Computed values

Within transition-state theory on HSE06-D3(BJ)//r²SCAN+rVV10, Mo(CO)6 adsorbed on a full inhibitor layer of butyl(dimethylamino)dimethylsilane (bound by SiMe2(nBu)(NMe2) + H* → SiC6H15* + C2H7N; 2.1 per nm²) on amorphous SiO2 surface with an OH density of 4.1 nm⁻² (1.45 nm² surface unit cell) (remark: not checked against measurements; one patch of a glass that a learned potential made; the slab has a lower form; with estimated vibrations) is found to have a log10 of the rate constant of molecular desorption in s⁻¹ (150 °C) of 11.6 and a log10 of the rate constant of molecular desorption in s⁻¹ (250 °C) of 12.6.